First-principles data

Task: estimate the r2SCAN on HSE06 geometries result for Mo on In's site next to Si on In's site in bixbyite In2O3 [Ia-3] (charge +2, spin 1, on the In site with 6 O at a mean 2.19 Å and the In site with 6 O at a mean 2.19 Å, about C1 symmetry, nucleus: In with 6 O at 2.11 to 2.35 Å, 3.42 Å from the atom with the most spin) (remark: the isotropic part lacks core polarization).
Answer: isotropic part of the ¹¹⁵In hyperfine interaction 101 MHz and anisotropic ¹¹⁵In hyperfine interaction constant b (A∥ = a + 2b) 1.67 MHz